Computed values

PBEsol ΔSCF on r2SCAN+rVV10 geometries run on pristine Mo(110), surface Mo atom (bonded to 10 Mo, and to 2 C of the adsorbate; 0.2 Å above the adsorbate-free surface's top heavy atom; one of 2 alike) beside intact adsorbed MgCp2, coverage 0.89 × 10¹⁴ cm⁻² (remark: its lab check passed, but had no case like this; partly dissociated, with a bond stretched by over 18%) finished: core-level Mo 3d5/2 binding energy (from the Fermi level, calibrated to one measured line) = 227.81 eV, core-level Mo 3d5/2 binding-energy shift (relative to the substrate's own line) = -0.09 eV